Computed values

Calculations on NaInOS in Pmc21 with DFT-r2SCAN yield a distance to the next valence band of 0.00 eV.

With DFT-r2SCAN, we obtain for NaBaAsF6 in P312 a distance to the next valence band of 2.65 eV.